Simulation summary

Crystal & Symmetry & Case & Method & Remark & Result \\
\hline
free-standing Hf$_{0.5}$Zr$_{0.5}$O$_{2}$ slab (parent phase: tetragonal P42/nmc, orientation: (100), cation layers: 8) & - & indexed with a = 3.6 Å, b = 3.6 Å, c = 5.2 Å, alternating Hf/Zr layers, coverage of 3 HF per 37 Å² surface cell on each side & r2SCAN on r2SCAN+rVV10 geometries & not checked against measurements; it may have no barrier to the lower form; only metastable & surface energy per unit area (mean of both faces, relative to the crystal and free HF at 0 K) -0.9 J/m^2; relative energy ΔE taking the bulk m-phase (P21/c) and isolated HF at 0 K as zero -152.6 meV per cation \\
bare TiN(100) & - & Si atom (in C3H10NSi; bonded to N and 3 C) of the adsorbed product of the step SiMe3(NHSiMe3) → SiMe3* + NHSiMe3*, coverage 0.86 per nm² & r2SCAN ΔSCF on r2SCAN+rVV10 geometries & not checked against measurements; the program warned about the relaxation's electronic state; the product may have lower forms; the hole is probably overscreened in this small cell & core-level Si 2p3/2 binding-energy shift (relative to Si bonded to N and 3 C in gaseous SiMe3(NHSiMe3), after adding the adsorbate-free surface's work function) -1.86 eV; final-state (screening) part of the Si 2p3/2 shift (relative to Si bonded to N and 3 C in gaseous SiMe3(NHSiMe3), after adding the adsorbate-free surface's work function) -1.59 eV \\
zinc-blende SiGe & F-43m & complex formed by B replacing Ge and a Ge vacancy, chemically ordered alloy, total spin moment of 1 μ_B in the 0 charge state and 0 μ_B in the -1 charge state & HISS & the same atoms are lower as another defect; the spin is unsure; a lower electronic state was found; other motions may carry the capture; such barriers missed their lab check, and real ones can be far lower & activation barrier for capture of an electron at charge 0, Marcus model 0.08 eV \\
amorphous In-Ga oxide (In:Ga = 1:5) & - & O atom (bonded to 3 Ga; 2.78 Å from the defect) at an O vacancy holding one H (charge -1; as H on metal; the missing O was bonded to 1 In and 2 Ga; nearest metals Ga at 1.7 Å, In at 1.8 Å, Ga at 2.2 Å, Ga at 3.2 Å and Ga at 3.3 Å) & LAK on r2SCAN geometries & such values missed their lab check; a learned potential made the glass; metals trap two of the electrons, and in HSE06 such forms are almost never as stable as charge +1 & ¹⁷O quadrupole coupling constant (C_Q) 4.06 MHz \\
Si2N2O & Cmc21 & B on Si's site next to N on O's site, charge +1, spin 1/2, about C1 symmetry, nucleus: Si with 4 N at 1.66 to 1.77 Å, 1.75 Å from the atom with the most spin & HSE06 & the isotropic part lacks core polarization & ²⁹Si A-tensor principal component of least magnitude 27.0 MHz; median-magnitude eigenvalue of A(²⁹Si) 29.2 MHz; ²⁹Si principal hyperfine coupling constant of largest magnitude 34.2 MHz \\
adsorbed AlFI$_{2}$ on the Al-terminated ZrAl$_{3}$(110) slab in the D0₂₃ structure & - & - & rev-vdW-DF2 & this method missed its lab check & adsorption energy (negative values indicate binding) -2.62 eV; reaction energy to form it from solid aluminum and gaseous HF, HI and H$_{2}$ -5.66 eV \\
hexagonal ZrB$_{2}$ & P6/mmm & Y replacing Zr & r2SCAN & not checked against measurements; may not be converged with the cell's size & solution energy of Y relative to bulk Y and bulk Zr 1.17 eV \\
Ge & - & complex formed by a monovacancy and Li in an interstitial position, N↑ − N↓ equivalent to 1 μB at q = -2 and 0 μB at q = -3 & r2SCAN & less sure for a partly filled level; the carrier changes its orbital on the way; depends on the cell's size; from an extrapolated curve; such barriers missed their lab check, and real ones can be far lower & classical barrier to hole trapping by the defect in charge state -3, from configuration-coordinate curves 1.37 eV \\
InGaZnO4 & P2/m & Li on Zn's site next to N on O's site, with its cations ordered, on the O site with 2 Ga + 2 Zn neighbours at a mean 2.03 Å, net spin 1 μB at charge +1 and 0 μB at charge 0 & DD-r2SCAN & one charge is never the lowest (negative U); such values missed their lab check & emission linewidth at 0 K for hole capture by the 0 charge state 0.50 eV \\
hydroxylated α-Al$_{2}$O$_{3}$(0001) surface with 15.3 bridging OH groups per nm² & - & C atom (in C4H10O2Si; bonded to 3 H and C; one of 2 alike) of the adsorbed product of the step O-H* + O-Si(OEt)3* → (O)2Si(OEt)2* + EtOH (earlier: Si(OEt)4 binds at O-H and loses OEt as EtOH), adsorbed at a surface density of 0.73 × 10¹⁴ per cm² & r2SCAN ΔSCF on r2SCAN+rVV10 geometries & its lab check passed, but had no case like this; the product may have lower forms & C 1s binding energy (referenced to the vacuum level of the adsorbate-free surface, calibrated to one measured line) 289.44 eV \\
ZrO$_{2}$ on SiO$_{2}$/Si(001) & - & Si atom (bonded to 1 H at 1.60 Å and 3 Si at 2.33 to 2.35 Å; bonded to the added H; 6.9 Å into the Si from the Si/SiO2 interface at the channel's lower face) at interstitial H (charge +1; 7.8 Å into the Si from the Si/SiO2 interface at the channel's lower face) in a stack & HSE06 ΔSCF & atoms' shifts narrowly missed their lab check; one small model of the interface; the frozen core made Si's shifts 12% too large in test molecules & binding-energy shift of the Si 2p photoemission line from its mean position in the defect-free Si interior 1.07 eV \\
bixbyite In$_{2}$O$_{3}$ & Ia-3 & Hg replacing In, charge 0, spin 1/2, on the In site with 6 O at a mean 2.19 Å, about C2 symmetry, nucleus: In with 6 O at 2.16 to 2.19 Å, 2.19 Å from the atom with the most spin, mean of 2 alike & DD-PBE0 on HSE06 geometries & the isotropic part lacks core polarization & ¹¹⁵In isotropic hyperfine constant -41.3 MHz; axial hyperfine parameter b for indium-115 (with A∥ = a + 2b) 1.49 MHz \\
Cu(P(CH3)3)(acac) adsorbed on Al-terminated θ-CuAl2(001) precovered with 5.5 CH3 per nm² & - & 1.83 nm² cell, acac: acetylacetonate & optB88-vdW//rev-vdW-DF2 & the same calculation in rev-vdW-DF2 missed its lab check on clean surfaces; the surface itself rearranges; the layer rearranges into a higher form than its reference, and a lower one may exist; it may split as it lands & adsorption energy (negative values indicate binding) -3.21 eV \\
LiF surface with (100) orientation & - & ligand transfer F* + BCl3 → Cl* + BFCl2, which hands Cl to a top Li atom (originally bonded to 5 F), 1.18 nm² surface cell & RPBE//r2SCAN+rVV10 & r2SCAN+rVV10 missed its lab check on barriers; a lower path may exist; the saddle may be that of another motion & activation barrier relative to the adsorbed state 0.26 eV; transition-state energy relative to the separated reactants 0.42 eV; reverse reaction barrier with the products still adsorbed 0.39 eV \\
interstitial V in amorphous Ru$_{46}$W$_{28}$N$_{26}$ & - & atom relaxed after insertion at the largest voids, unweighted mean over sites & r2SCAN & a learned potential made the glass & net Bader charge on V at the saddle point of the lowest-barrier jump 1.39 e; volume assigned to vanadium by Bader partitioning at the transition state of the lowest-activation-energy hop 9.0 Å³; magnetic moment of V at the saddle point of the lowest-barrier hop 0.3 Bohr magnetons; shortest interatomic distance to V at the saddle point of the minimum-barrier jump 1.91 Å \\
V_In + 2 H near the a-HfO$_{2}$/a-In$_{2}$O$_{3}$ interface & - & depth in a-In$_{2}$O$_{3}$ = 3.0 Å, relative to interface 1 & HSE06 & one site in one model; includes a wider rearrangement of the stack; not checked against measurements & binding energy relative to 2 separated H interstitials 4.9 Å deep in amorphous In$_{2}$O$_{3}$ (positive for binding), with the Fermi level at the a-In$_{2}$O$_{3}$ VBM -0.84 eV; binding energy (positive if bound) relative to 2 separate atoms of interstitial H 4.9 Å into the amorphous In$_{2}$O$_{3}$, Fermi level at mid-gap of amorphous In$_{2}$O$_{3}$ -0.57 eV; E$_{bind}$ (>0 if bound) with respect to 2 separate H_i at 4.9 Å inside a-In$_{2}$O$_{3}$, E$_{F}$ at the a-In$_{2}$O$_{3}$ conduction-band minimum 0.58 eV \\
cubic W & Pm-3n & A15, [010](001) shear, all other σ$_{ij}$ = 0 & RPBE & not checked against measurements & critical engineering shear strain at the stress peak 28 % \\
elementary step Ru(acac)2(CO)$_{2}$(ads) → Ru(acac)(CO)$_{2}$(ads) + acac(ads) on NH-precovered Ru(0001) (3.8 NH/nm²) & - & 1.59 nm² cell, acac: acetylacetonate & harmonic transition-state theory on r2SCAN+rVV10//rev-vdW-DF2 & the same calculation in rev-vdW-DF2 missed its lab check on clean surfaces' barriers; any barrier to entering the layer is left out; DFT didn't follow the whole path; may be too fast, as any rise to the separated fragments isn't counted & log₁₀ of the reaction probability per gas-surface collision at 300 °C, without blocking by the layer 0.0 \\
hydroxylated monoclinic HfO2(-111), with 2.3 terminal OH and 2.3 bridging OH per nm² & - & surface O atom (bonded to Hf, and to Hf of the adsorbate; 0.1 Å above the adsorbate-free surface's top heavy atom) beside reacted Hf(NEt2)4 (turned into C16H41HfN4 (with H from the slab, on O)), coverage 0.57 per nm² & PBEsol ΔSCF on r2SCAN+rVV10 geometries & its lab check passed, but had no case like this; other products may be lower & O 1s binding energy (referenced to the vacuum level of the adsorbate-free surface, calibrated to one measured line) 534.13 eV; XPS chemical shift of O 1s from the substrate component -1.22 eV \\
the aqueous cleavage of the Ge-O bond of Ge(OH)3-OGe(OH)3 (a cluster model of GeO2) by HF & - & 1 further explicit water, etchant at 1 mol/L, associative path & r2SCAN-D4/SMD//B3LYP-D4 & this method missed its lab check & reactant-complex free energy at 25 °C, referenced to the free reactants 4.8 kJ mol⁻¹; Gibbs free energy of the first transition state (Ge-F bond formation and H transfer) relative to the separated reactants at 25 °C 24.7 kJ mol⁻¹; free energy of intermediate 1 (adduct) at 25 °C with respect to the separated reactants 11.8 kJ mol⁻¹; relative Gibbs energy of the adduct INT2 (25 °C, separated reactants as zero) -0.6 kJ mol⁻¹; TS3 Gibbs energy vs. free reactants (2 H transfers, 25 °C) 20.1 kJ mol⁻¹; G(INT3, adduct) − G(separated reactants) at 25 °C 4.3 kJ mol⁻¹ \\
bare hexagonal La$_{2}$O$_{3}$(0001) surface & - & surface O atom (bonded to 4 La; 1.0 Å below the adsorbate-free surface's top heavy atom) beside reacted Si2H6 (split into SiH3 (on O) and SiH3 (on La)), adsorbed at a surface density of 0.83 × 10¹⁴ per cm² & r2SCAN ΔSCF on r2SCAN+rVV10 geometries & its lab check passed, but had no case like this; the substrate's O line converged slowly; other products may be lower; a little less sure, as it converged slowly & XPS chemical shift of O 1s from the substrate component -0.21 eV; screening component of the substrate-referenced oxygen 1s binding-energy shift 0.04 eV \\
tetragonal Ru$_{2}$Al$_{3}$ & I4/mmm & Os$_{2}$Al$_{3}$-type crystal, [1-10] shear loading on (110), cell otherwise free to relax & PBEsol & - & true stress in shear at 17.5% strain 14.3 GPa; true stress in shear at 18.4% strain 14.1 GPa; true stress in shear at 19.2% strain 13.6 GPa; true stress in shear at 21% strain 12.6 GPa \\
Si(110), with one H on each top Si atom & - & reaction Si-H* + InMe3 → Si-InMe2* + CH4 (ligand exchange on a hydrogen-ended surface), 1.25 nm² cell & transition-state theory on HSE06-D3(BJ)//r2SCAN+rVV10 with a ωB97M-V cluster correction & not checked against measurements & log10 surface reaction rate constant (s⁻¹, from the adsorbed state, 300 °C) -1.0; log10 surface reaction rate constant (s⁻¹, from the adsorbed state, 400 °C) 1.0 \\
amorphous Ir48Ta12N40 & - & melt-quenched & r2SCAN on PBEsol geometries & some light atoms bonded to each other; its elements have begun to separate, so it may depend on the cell's size; not fully relaxed; a learned potential made the glass & DOS at E$_{F}$ 0.51 states/(eV atom) \\